H-Si(111) surface, reaction BCl3(g) + H* → BCl2* + HCl(g) (exchange with a surface group; the two bonds swap partners) at a surface Si atom, 1.15 nm² surface cell; r2SCAN+rVV10 (remark: not checked against measurements); intrinsic activation energy (adsorbed state to transition state) 1.56 eV; TS energy relative to isolated reactants 1.32 eV; ΔE‡_rev (adsorbed products → TS) 0.86 eV; effective barrier with desorption included (largest climb from any state to a later one along the reaction path) 1.56 eV
monoclinic HfO2 (P2_1/c, monoclinic), N–Li defect pair (N_O–Li_i), ground-state configuration in each charge state; DD-r2SCAN (remark: the pair may not be bound; not checked against measurements); defect relaxation volume in charge state +2 at EF = E_VBM 5.5 Å^3; trace of the relaxation volume tensor for q = +2, EF at the CBM 8.0 Å^3; ∂E^f/∂ε_biax, (001) plane, tensile ε > 0, q = +2, EF = VBM -64 meV/%; first derivative of the defect formation energy with respect to tensile strain, [100] uniaxial stress, q = +2, Fermi level pinned at the top of the valence band 10 meV/%
amorphous oxide of Ga and Zn in the atomic ratio 1:2, O atom (of a hydroxyl; neighbours Zn at 1.93 Å (which has 4 O), Zn at 2.00 Å (4 O); H at 0.973 Å; 0.97 Å from the defect) at interstitial H (charge -1; as a hydroxyl; nearest metals Zn at 2.5 Å, Zn at 2.7 Å, Zn at 2.8 Å, Ga at 2.9 Å and Ga at 3.0 Å); r²SCAN (remark: not checked against measurements; a learned potential made the glass; it may ionize in a larger cell; metals trap two of the electrons, and in HSE06 such forms are almost never as stable as charge +1; without the cell's charged background, about 0.2 eV higher per unit of positive charge; with the core hole its sign may differ); O 1s binding energy shift in the initial-state approximation, relative to the O mean in the pristine film -0.21 eV; O 1s binding energy shift in the initial-state approximation, relative to the same atom without the defect 0.32 eV
α-Ga2O3 (R-3c, rhombohedral), H interstitial (H_i); r2SCAN with HSE06 band edges; maximum stable charge state 1 e; minimum stable charge state 0.00 e